First-principles data

Task: estimate the PBE result for an ultrathin sheet of Br2Cd (isotropic in-plane strain of +0.75%).
Answer: ionization potential 7.33 eV

Q: What does HSE06@PBE give for an ultrathin sheet of Hf2S2Se4Zr (isotropic in-plane strain of -2%)?
A: The ionization potential is 5.98 eV.